Simulation summary

At the WC level, rutile TiO2 [P42/mnm] (-1.5% uniaxial strain along [001]) shows an energy relative to the unstrained cell of 2.916 meV/atom and a uniaxial stress, positive in tension of -6.110 GPa.

At the PET-OMAD-S (machine-learned potential) level, Al3As2In2P3 [R3m] (under biaxial strain of +2.4% in the (0001) plane) shows an energy relative to the unstrained cell of 11.81 meV/atom and a mean in-plane stress, positive in tension of 3.266 GPa.